Computed values

- CH3CH2OH(ads) → CH3CH2O(ads) + H(ads) on Mo(110) at an O precoverage of 10.7 nm⁻², supercell area of 1.12 nm²: harmonic transition-state theory on rev-vdW-DF2 (remark: this method missed its lab check on clean surfaces' barriers; the layer has a lower arrangement that the search missed; any barrier to entering the layer is left out) log₁₀ of the reaction probability per gas-surface collision at 300 °C, without blocking by the layer 0.0
- the reaction Ti(C6H6)2* → Ti(cyclo[CCHCHCHCHCH])(C6H6)* + H* on Si-terminated C54-TiSi2(111) precovered with 13.2 H per nm², 1.82 nm² cell: harmonic transition-state theory on RPBE//rev-vdW-DF2 (remark: the layer has a lower arrangement that the search missed; the surface itself rearranges; counts from the reactant's rearranged layer; the search may have missed a lower arrangement of the layer; may include a further rebuilding of the surface; any barrier to entering the layer is left out; may be too fast, as any rise to the separated fragments isn't counted) log₁₀ of the reaction probability per gas-surface collision at 300 °C, without blocking by the layer -17.8
- dissociation of adsorbed Si2Cl6 into 2 SiCl3* on Si-terminated Mo3Si(110) precovered with 3.0 CO nm⁻², supercell area of 1.35 nm²: harmonic transition-state theory on RPBE//rev-vdW-DF2 (remark: any barrier to entering the layer is left out; DFT didn't follow the whole path; may be too fast, as any rise to the separated fragments isn't counted) log₁₀ of the reaction probability per gas-surface collision at 300 °C, without blocking by the layer -21.8
- reaction Ru(Me-amd)2(CO)2* → Ru(Me-amd)(CO)2* + Me-amd* on Ru(10-15) precovered with 10.6 B per nm², 1.69 nm² cell, Me-amd: N,N'-dimethylacetamidinate: harmonic transition-state theory on rev-vdW-DF2 (remark: this method missed its lab check on clean surfaces' barriers; the surface itself rearranges; the search may have missed a lower arrangement of the layer; only an estimate, as no saddle converged; may be too fast, as any rise to the separated fragments isn't counted) reactive sticking coefficient at 300 °C (log10) 0.0
- the reaction AlI3* → AlI2* + I* on Al-terminated θ-CuAl2(001) precovered with 8.2 Cl per nm², 1.46 nm² cell: harmonic transition-state theory on rev-vdW-DF2 (remark: this method missed its lab check on clean surfaces' barriers; the surface itself rearranges; the layer rearranges into a higher form than its reference, and a lower one may exist; any barrier to entering the layer is left out; may be too fast, as any rise to the separated fragments isn't counted) log₁₀ of the reaction probability per gas-surface collision at 300 °C, without blocking by the layer -4.3
- dissociation of Ir(CH2CHCH2)(CO)3* into Ir(CO)3* and CH2CHCH2* on the Ir(211) surface precovered with CH2CHCH2 at 2.2 nm⁻², supercell area of 1.82 nm²: harmonic transition-state theory on RPBE//rev-vdW-DF2 (remark: only an estimate, as no saddle converged; may be too fast, as any rise to the separated fragments isn't counted) log₁₀ of the reaction probability per gas-surface collision at 300 °C, without blocking by the layer -5.3
- RhCl(PF3)2(ads) → Rh(PF3)2(ads) + Cl(ads) on Rh(211) at an Al precoverage of 5.6 nm⁻², supercell area of 1.78 nm²: harmonic transition-state theory on RPBE//rev-vdW-DF2 (remark: may be too fast, as any rise to the separated fragments isn't counted) reactive sticking coefficient at 300 °C (log10) 0.0
- reaction SiH3N(CH3)2* → N(CH3)2* + SiH3* on Co/Si-terminated CoSi(100) precovered with 1.9 (EtCp) per nm², supercell area of 1.56 nm²: harmonic transition-state theory on rev-vdW-DF2 (remark: this method missed its lab check on clean surfaces' barriers; only an estimate, as no saddle converged; may be too fast, as any rise to the separated fragments isn't counted) log₁₀ of the reaction probability per gas-surface collision at 300 °C, without blocking by the layer -0.8
- surface reaction SiH2I2_ad → SiHI2_ad + H_ad on Si-terminated MoSi2(112) (tetragonal phase) in the presence of 8.1 coadsorbed Cl per nm², supercell area of 1.24 nm²: harmonic transition-state theory on r2SCAN+rVV10//rev-vdW-DF2 (remark: the same calculation in rev-vdW-DF2 missed its lab check on clean surfaces' barriers; the layer has a lower arrangement that the search missed; the surface itself rearranges; the layer rearranges into a higher form than its reference, and a lower one may exist; may include a further rebuilding of the surface) log₁₀ of the reaction probability per gas-surface collision at 300 °C, without blocking by the layer -21.5
- reaction SiH3Cl* → SiH2Cl* + H* on Si-terminated IrSi(011) (axes b < a < c) precovered with 8.9 Cl per nm², supercell area of 1.57 nm²: harmonic transition-state theory on optB88-vdW//rev-vdW-DF2 (remark: the same calculation in rev-vdW-DF2 missed its lab check on clean surfaces' barriers; the saddle has no imaginary mode on a rigid slab; any barrier to entering the layer is left out; DFT didn't follow the whole path) log₁₀ of the reaction probability per gas-surface collision at 300 °C, without blocking by the layer -6.5
- the reaction SiH4* → SiH3* + H* on Si-terminated tetragonal WSi2(112) precovered with 18.5 W per nm², 1.24 nm² cell: harmonic transition-state theory on r2SCAN+rVV10//rev-vdW-DF2 (remark: the same calculation in rev-vdW-DF2 missed its lab check on clean surfaces' barriers; the surface itself rearranges; the layer rearranges into a higher form than its reference, and a lower one may exist; the layer is metastable; only an estimate, as no saddle converged) reactive sticking coefficient at 300 °C (log10) 0.0
- reaction AlI3* → AlI2* + I* on Al-terminated Al3Ti(110) precovered with 6.4 I per nm², supercell area of 1.4 nm²: harmonic transition-state theory on r2SCAN+rVV10//rev-vdW-DF2 (remark: the same calculation in rev-vdW-DF2 missed its lab check on clean surfaces' barriers; the layer has a lower arrangement that the search missed; the surface itself rearranges; the layer rearranges into a higher form than its reference, and a lower one may exist; only an estimate, as no saddle converged; may be too fast, as any rise to the separated fragments isn't counted) log₁₀ of the reaction probability per gas-surface collision at 300 °C, without blocking by the layer -19.4
- the reaction RhCl3* → RhCl2* + Cl* on Al/Rh-terminated RhAl(110) precovered with 5.9 Cl per nm², 1.01 nm² cell: harmonic transition-state theory on r2SCAN+rVV10//rev-vdW-DF2 (remark: the same calculation in rev-vdW-DF2 missed its lab check on clean surfaces' barriers; the saddle has no imaginary mode on a rigid slab; any barrier to entering the layer is left out; may be too fast, as any rise to the separated fragments isn't counted) log₁₀ of the reaction probability per gas-surface collision at 300 °C, without blocking by the layer 0.0
- SiCl4* → SiCl3* + Cl* over Ni-terminated δ-Ni2Si(100) (axes b < a < c) in the presence of 13.4 Si per nm², supercell area of 1.05 nm²: harmonic transition-state theory on RPBE//rev-vdW-DF2 (remark: the saddle is mainly another motion than the bond's breaking) reactive sticking coefficient at 300 °C (log10) -13.1
- the reaction Co(iPr-dad)2* → Co(CH3CH(CH3)NCHCNCH(CH3)CH3)(iPr-dad)* + H* on Si-terminated CoSi2(111) precovered with 16.1 Si per nm², 1.49 nm² cell, iPr-dad: 1,4-diisopropyl-1,4-diazabutadiene: harmonic transition-state theory on RPBE//rev-vdW-DF2 (remark: the barrier may be too high, as the path starts above the reactants' lowest state; may be too fast, as any rise to the separated fragments isn't counted) reactive sticking coefficient at 300 °C (log10) -22.0
- Ru(CO)5* dissociation to Ru(CO)4* and CO* on the Al-terminated RuAl(100) surface at a precoverage of 22.3 Ru nm⁻², supercell area of 1.61 nm²: harmonic transition-state theory on RPBE//rev-vdW-DF2 (remark: the program warned about an electronic state; the search may have missed a lower arrangement of the layer; no saddle was found on the path; may be too fast, as any rise to the separated fragments isn't counted) reactive sticking coefficient at 300 °C (log10) 0.0